Computed values

* cubic Ta₃Ru (Pm3̄n): vdW-DF-cx formation energy -0.24 eV per atom
* monoclinic CdZnSe₂ (Cm): HSE06 hybrid DFT formation energy -0.81 eV per atom